DFT results

crystal, system, theory, remark, "standard deviation over sites of the vertical charge transition level above the VBM, charge 0 to -1 [eV]"
amorphous AlN, interstitial F, DFT-HSE06, this method missed its lab check in oxides; a learned potential made the glass; only 3 of 6 sites gave a value, 0.17